Simulation summary

Within GGA-PBE, Y2Ge2O5 [P-3m1, no. 164] is found to have an electron effective mass of 0.41 m_0.
Within WC, KPbCl3 [Pm-3m] is found to have an electron effective mass of 0.25 m_0.